With HSE06, we obtain for rhombohedral Nb2SeS3 in R-3m a calculated bandgap of 0.00 eV.